- K2NaVO8 [I-42m]: hybrid DFT (HSE06) (remark: doubtful: it includes the strain energy of another functional's geometry) ΔE_mix vs. I-42m K3VO8 and I-42m Na3VO8 29.28 meV/atom